MgAg2Zn [P4/mmm] by r2SCAN → shortest Ag–Zn distance 2.80 Å, shortest Mg–Ag distance 2.80 Å
Ca2CuAu [No. 11] by r2SCAN → shortest Cu–Au distance 2.62 Å, shortest Ca–Cu distance 3.06 Å
Sc3HfIr12 [No. 123] by r2SCAN → closest Ir–Ir contact distance 2.77 Å, shortest Sc–Ir distance 2.77 Å, shortest Hf–Ir distance 2.78 Å
Pt2GaSi [No. 11] by r2SCAN → shortest Pt–Si distance 2.41 Å, shortest Pt–Ga distance 2.54 Å
Ce4AmN5 [I4/mmm] by r2SCAN → shortest Ce–N distance 2.49 Å, shortest Am–N distance 2.53 Å
Hf3V2Ga3 [No. 193] by r2SCAN → closest V–V contact distance 2.64 Å, shortest V–Ga distance 2.71 Å, shortest Hf–Ga distance 2.72 Å
SrAg2AlS4 [No. 23] by r2SCAN → shortest Al–S distance 2.25 Å, shortest Ag–S distance 2.47 Å, shortest Sr–S distance 3.14 Å
Cr3P2 [No. 62] by r2SCAN → shortest Cr–P distance 2.36 Å
Ag4AuSe2 [No. 9] by r2SCAN → shortest Au–Se distance 2.59 Å, shortest Ag–Se distance 2.61 Å
Ra2CuWO6 [No. 139] by r²SCAN+U → shortest W–O distance 1.91 Å, shortest Cu–O distance 2.02 Å, shortest Ra–O distance 2.82 Å
Ti2RhPtGa2 [P-6m2] by r2SCAN → shortest Pt–Ga distance 2.52 Å, shortest Rh–Ga distance 2.52 Å, closest Ti–Ti contact distance 2.60 Å
KScCr2O8 [No. 164] by r2SCAN → shortest Cr–O distance 1.59 Å, shortest Sc–O distance 2.08 Å, shortest K–O distance 2.87 Å